First-principles data

We ran ωB97M-V without VV10//ωB97X-D3(BJ) on gaseous Sn(iPr)(NMe2) (name: (dimethylamido)(isopropyl)tin) (remark: not checked against measurements) and found that its mean static electronic polarizability volume α′ is 18.2 Å3.

When gaseous Cu(acac) (name: (acetylacetonato)copper) is calculated with ωB97M-V without VV10//ωB97X-D3(BJ) (remark: not checked against measurements), the mean static electronic polarizability volume α′ is 13.8 Å3.